Calculated properties

At the PBEsol ΔSCF on r2SCAN+rVV10 geometries level, a surface Zr atom (bonded to 6 O, and to C of the adsorbate; 1.4 Å below the adsorbate-free surface's top heavy atom) beside intact adsorbed GaMe3 on bare m-ZrO2(-111) surface (coverage 0.75 per nm²) (remark: its lab check passed, but had no case like this; less sure for a transition metal in a compound) shows a core-level Zr 3d5/2 binding-energy shift (relative to the substrate's own line) of 0.16 eV.

At the optB88-vdW//rev-vdW-DF2 level, Si3H8 adsorbed on Si-terminated CoSi2(111) precovered with 3.4 (EtCp) per nm² (1.49 nm² cell) (remark: the same calculation in rev-vdW-DF2 missed its lab check on clean surfaces; the layer has a lower arrangement that the search missed; the clean surface's cell may differ in width) shows a change in adsorption energy from the clean surface (positive if weaker) of 0.00 eV.

According to transition-state theory with Eckart tunneling on ωB97M-V//ωB97X-D3(BJ) (ωB97X-V for some structures), the gas-phase ligand-transfer reaction leading from WCl6 + Al(N(CH3)2)3 to W(N(CH3)2)Cl5 + Al(N(CH3)2)2Cl (remark: not checked against measurements) has a log10 of the rate constant in cm³ molecule⁻¹ s⁻¹ (100 °C, high-pressure limit) of -16.7, a log10 of the rate constant in cm³ molecule⁻¹ s⁻¹ (200 °C, high-pressure limit) of -16.4, a log10 of the rate constant in cm³ molecule⁻¹ s⁻¹ (300 °C, high-pressure limit) of -16.1 and a log10 of the rate constant in cm³ molecule⁻¹ s⁻¹ (400 °C, high-pressure limit) of -15.9.

According to PBEsol, the band of the wag of H bonded to B and Ge (mixed with the rock of BH2 bonded to two Ge; twist of BH2 bonded to two Ge; one mode per cell) at the reacting site after the step B2H6(g) → BH3* + BH3(g) (at the two atoms of one dimer (bare Ge and bare Ge)) on otherwise H-terminated Ge(001)-2×1 (2.6 nm² cell) (remark: not checked against measurements; the product may have lower forms) has an infrared intensity (per cell, field normal to the surface) of 0.0 km/mol.

According to HSE06 (relaxed in HSE06), F_i in a-Ga-Zn-O (Ga:Zn = 1:1) (mean over sites, Fermi level at the conduction band minimum, against ½F2) (remark: a learned potential made the glass; not checked against measurements) has a formation energy (charge -1) of -3.67 eV.

According to r²SCAN, Zn replacing Al near the interface of an amorphous Al2O3 layer on amorphous InGaZnO4 (0.0 Å into the amorphous InGaZnO4 from interface 1, at a site bonded to 5 O) (remark: one site in one model; involves a charge at which the stack's own anions bond to each other; the same calculation in HSE06 missed its lab check) has an effective correlation energy U (charge 0) of 0.10 eV.

According to optB88-vdW//rev-vdW-DF2, the CH2C(CH2)N* → CH2C(CH)N* + H* step on the (001) face of Al/Cu-terminated η2-CuAl, indexed with b < c < a (remark: the same calculation in rev-vdW-DF2 missed its lab check) has an activation barrier from the adsorbed reactant of 2.04 eV.

According to r²SCAN, W at the Mo position in Mo3Si in Pm-3n (remark: not checked against measurements) has a solution energy (against bulk W and bulk Mo) of 0.36 eV.

At the binary-encounter-Bethe (BEB) theory on G0W0 levels//ωB97X-D3(BJ) level, gaseous ZrCl(OMe) (name: chloro(methoxo)zirconium) (remark: not checked against measurements; a ground state's spin is unsure) shows a total electron-impact ionization cross section at 50 eV of 13.6 Å², a total electron-impact ionization cross section at 70 eV of 14.1 Å², a total electron-impact ionization cross section at 100 eV of 13.6 Å², a total electron-impact ionization cross section at 200 eV of 10.6 Å², a total electron-impact ionization cross section at 500 eV of 6.18 Å² and a total electron-impact ionization cross section at 1000 eV of 3.73 Å².

At the r²SCAN level, O vacancy near the amorphous Al2O3/amorphous SiO2 interface (6.1 Å into the amorphous SiO2 from interface 1, total charge 0, reaction: among the atoms of Si-Si + HF, a step that breaks F-H and forms Si-H and Si-F) (remark: one path at one site in one model; a more direct path may be much lower; may include a change elsewhere in the stack; the reactants have a lower arrangement; not checked against measurements) shows a forward barrier of 0.04 eV.

At the PBEsol on HSE06 geometries level, the Ti-C pair (Ti_Hf–C_O) in monoclinic HfO2 (charge +1, spin 1/2, on the O site with 3 Hf at a mean 2.08 Å, about C1 symmetry, nucleus: Ti with 1 C at 1.96 Å and 6 O at 1.99 to 2.23 Å, part of the defect, 1.96 Å from the atom with the most spin) (remark: transition-metal guests' couplings missed their lab check; this charge is never the stable one; the orbital term is left out, and may be large) shows an axial ⁴⁷Ti hyperfine coupling b (A∥ = a + 2b) of 3.05 MHz.

At the DD-r2SCAN level, the Ti-F pair (Ti_Si–F_C) in 4H-SiC (in its lowest form at each charge) (remark: not checked against measurements) shows a relaxation volume (charge +1, Fermi level at the valence band top) of 7.2 Å³, a relaxation volume (charge +1, Fermi level at the conduction band bottom) of 7.7 Å³, a slope of the formation energy with tensile biaxial strain in the (001) plane (charge +1, Fermi level at the valence band top) of -204 meV/%, a slope of the formation energy with tensile strain under uniaxial stress along [100] (charge +1, Fermi level at the valence band top, minimum over orientations) of -97 meV/% and a slope of the formation energy with tensile strain under uniaxial stress along [100] (charge +1, Fermi level at the valence band top, maximum over orientations) of -51 meV/%.

According to PBEsol on rescaled r2SCAN geometries, C hopping between interstitial positions in TiAlN2 in I41/amd (at rest C takes a site of N and pushes that atom out) (remark: not checked against measurements) has a migration barrier for diffusion in three dimensions (without zero-point energy) of 2.33 eV and a migration barrier for diffusion in three dimensions (with zero-point energy from r2SCAN) of 2.28 eV.

According to harmonic transition-state theory on r2SCAN+rVV10//rev-vdW-DF2, the reaction Rh(acac)(cod)* + O* → Rh(CH3C(O)CHC(CH2)O)(cod)* + OH* on Rh(211) precovered with 7.9 O per nm² (1.78 nm² cell, acac: acetylacetonate, cod: 1,5-cyclooctadiene) (remark: the same calculation in rev-vdW-DF2 missed its lab check on clean surfaces' barriers; the surface itself rearranges; the layer rearranges into a higher form than its reference, and a lower one may exist; the barrier may be too high, as the path starts above the reactants' lowest state; the slab's lower magnetic state isn't used; may be too fast, as any rise to the separated fragments isn't counted) has a log10 of the forward rate constant in s⁻¹ (200 °C, per site at unit coverages) of -3.9, a log10 of the forward rate constant in s⁻¹ (300 °C, per site at unit coverages) of -1.0 and a log10 of the forward rate constant in s⁻¹ (400 °C, per site at unit coverages) of 1.0.

At the LAK on r2SCAN geometries level, an O atom (bonded to 4 In at 2.09 to 2.25 Å) in amorphous InGaZnO_x (In/Ga/Zn molar ratio 10/1/1) (defect-free, quenched sample 5) (remark: such values missed their lab check; a learned potential made the glass) shows a quadrupole coupling C_Q of ¹⁷O of -2.03 MHz.

At the r²SCAN level, an SnS-type monolayer of SnSiSeTe (Si and Te above, Sn and Se below) (uniform polarization reversal at fixed lattice) (remark: not checked against measurements; the gap closes away from the polar form, so it's sensitive to the k-mesh) shows a switching barrier of 228.89 meV per 4-atom cell.

According to DD-RSH-CAM, B on Sn's site in Zn2SnO4 in P4122 (remark: a further charge may be stable; this method missed its lab check) has a lowest stable charge of -1 e.

At the harmonic transition-state theory on optB88-vdW//rev-vdW-DF2 level, the reaction Ti(N(CH3)2)3(Cp)* → Ti(N(CH3)2)2(Cp)* + N(CH3)2* on Si-terminated C54-TiSi2(111) precovered with 8.8 Cl per nm² (1.82 nm² cell) (remark: the same calculation in rev-vdW-DF2 missed its lab check on clean surfaces' barriers; the surface itself rearranges; the layer rearranges into a lower form than its reference; an adsorbed state may be short-lived; counts from the reactant's rearranged layer; the top may be too high, as its layer is in a higher form than the reactant's; may include a further rebuilding of the surface; may be too fast, as any rise to the separated fragments isn't counted) shows a log10 of the forward rate constant in s⁻¹ (200 °C) of -0.7, a log10 of the forward rate constant in s⁻¹ (300 °C) of 1.2 and a log10 of the forward rate constant in s⁻¹ (400 °C) of 2.5.

At the B3LYP-D4/C-PCM level, the second TS in the neutral hydrolysis of the Si-N linkage of the SiF3-NHSiH3 silicon nitride cluster in water (4 further explicit waters, in pure water, associative path; at this point: H transfer) shows a Si-N distance (bond to the leaving group) of 1.729 Å and a magnitude of the imaginary frequency of 492 cm-1.

At the r²SCAN level, the O-Sn pair (O_i–Sn_Si) in low quartz (SiO2) (in its lowest form at each charge) (remark: not checked against measurements) shows a lowest principal value of the elastic dipole (positive if it expands the crystal) (charge 0) of 2.3 eV, a middle principal value of the elastic dipole (positive if it expands the crystal) (charge 0) of 6.2 eV and a highest principal value of the elastic dipole (positive if it expands the crystal) (charge 0) of 11.0 eV.

At the r²SCAN level, the F-C pair (F_S–C_S) in molybdenite (MoS2) in P63/mmc (2H polytype, at the measured lattice, charge 0, C3v symmetry, atom: the defect's C, with 3 Mo and 1 F as neighbours) shows an on-site force constant (stiffest axis, with all other atoms held) of 16.6 eV/Å², an on-site force constant (middle axis, with all other atoms held) of 16.2 eV/Å² and an on-site force constant (softest axis, with all other atoms held) of 15.9 eV/Å².

According to LAK with a full core hole on r2SCAN geometries, the O atom (of those within 4 Å) whose 1s level changes most at an O vacancy (charge +2) in amorphous InZnO_x (In/Zn = 1/1) (remark: such values missed their lab check; a learned potential made the glass; some sites aren't minima in HSE06; some sites include a lasting rearrangement of the glass) has a shift of the centroid of the O K-edge absorption (relative to the same atom without the defect, mean over 32 sites) of -0.07 eV, a shift of the centroid of the O K-edge absorption (relative to the same atom without the defect, lowest of 32 sites) of -0.76 eV, a shift of the centroid of the O K-edge absorption (relative to the same atom without the defect, highest of 32 sites) of 0.35 eV, a scatter (1σ) of the shift of the centroid of the O K-edge absorption (over 32 sites) of 0.25 eV, a shift of the centroid of the O K-edge absorption (relative to the same atom without the defect, mean over the 9 sites where it's bonded to 2 In and 2 Zn) of -0.07 eV and a shift of the centroid of the O K-edge absorption (relative to the same atom without the defect, mean over the 4 sites where it's bonded to 3 In) of 0.11 eV.

At the HSE06 level, the Ca-Al pair (Ca_Ga–Al_Ga) in beta-Ga2O3 in C2/m (charge +1, spin 1, on the Ga site with 6 O at a mean 2.00 Å and the Ga site with 6 O at a mean 2.00 Å, about C1 symmetry, nucleus: Al with 6 O at 1.88 to 1.96 Å, part of the defect, 5.24 Å from the atom with the most spin) (remark: the isotropic part lacks core polarization) shows an isotropic ²⁷Al hyperfine coupling a of -8.35 MHz and an axial ²⁷Al hyperfine coupling b (A∥ = a + 2b) of 0.62 MHz.

According to binary-encounter-Bethe (BEB) theory on Hartree-Fock orbitals with an ωB97M-V threshold, gaseous W(CO)5(NMe3) (name: pentacarbonyl(trimethylamine)tungsten) (remark: not checked against measurements; its ionization threshold is unsure) has an electron-impact ionization rate coefficient (Maxwellian electrons, kT = 2 eV) of 1.7e-15 m³/s, an electron-impact ionization rate coefficient (Maxwellian electrons, kT = 3 eV) of 8.5e-15 m³/s, an electron-impact ionization rate coefficient (Maxwellian electrons, kT = 5 eV) of 4.1e-14 m³/s and an electron-impact ionization rate coefficient (Maxwellian electrons, kT = 10 eV) of 1.9e-13 m³/s.